Computed values

| crystal | symmetry | system | functional | remark | mean distance to the nearest neighbour [Å] | distance between the film's outermost nuclei [Å] | shortest distance between two atoms [Å] |
|---|---|---|---|---|---|---|---|
| (100)-oriented EuFeO3 surface | #62 | film 5.3 angstroms in thickness | DFT (PBEsol) | not the ground state | 1.930 | 4.558 | 1.757 |